TASK gives an O vacancy near the interface of HfO2/SiO2 on Si(001) (model 2) (0.1 Å inside a-SiO2, from interface 3, the second interface of SiO2 with HfO2, site with 1 Hf + 1 Si neighbours) (remark: one site in one model; a nearby site is lower; a lower state of another sort isn't counted; includes a wider rearrangement of the stack; not converged with the cell's size; the same calculation in HSE06 missed its lab check) an ε(+2/0) − E_VBM, Si of 0.39 eV.